DFT results

We ran r²SCAN ΔSCF on r²SCAN+rVV10 geometries on an O atom (bonded to C, and to Al of the surface) of intact adsorbed HCHO on amorphous Al2O3 with 7.2 OH groups/nm² (surface coverage 0.90 nm⁻²) (remark: not checked against measurements; one small patch, and a learned potential made the glass; the surface is metastable, as it has a lower form; at best metastable, as a reacted form is lower) and found that its O 1s initial-state shift vs. C-bound O in HCHO(g) is 1.78 eV.
We ran r²SCAN ΔSCF on r²SCAN+rVV10 geometries on an O atom (in Cl3MoO; bonded to Mo) of the adsorbed product of the step O-H* + MoOCl4 → O-MoOCl3* + HCl on α-cristobalite SiO2(101) surface with 4.9 single silanol groups per nm² (surface coverage 0.61 nm⁻²) (remark: not checked against measurements; the product may have lower forms) and found that its O 1s initial-state shift vs. Mo-bound O in MoOCl4(g) is 0.04 eV.
When an O atom (bonded to 2 Si at 1.64 Å with an angle of 128°; 3.6 Å from the defect's centre; 3.1 Å into the amorphous SiO2 from the interface) at a Si dangling bond (backed by three O) (charge 0; spin moment 1 μB; 3.5 Å into the amorphous SiO2 from the interface) in a stack of SiO2/Si(110) (model 2) is calculated with PBEsol ΔSCF on HSE06 geometries (remark: atoms' shifts narrowly missed their lab check; one small model of the interface), the initial-state component of the O 1s CLS vs. the same atom in the defect-free cell is 0.01 eV and the final-state (screening) contribution to the O 1s binding energy shift relative to the same atom in the defect-free structure is -0.01 eV.
When an O atom (in C2F3O2; bonded to C; accepting 2 H bonds from O) of the adsorbed product of the step OH* + CF3COOH → O2CCF3* + H2O on MgO with a hydroxylated (111) face carrying bridging OH at an areal density of 13.1 nm⁻² (surface coverage 1.09 nm⁻²) is calculated with r²SCAN ΔSCF on r²SCAN+rVV10 geometries (remark: its lab check passed, but had no case like this; the product may have lower forms), the initial-state component of the O 1s binding energy shift with respect to the substrate line is 2.70 eV.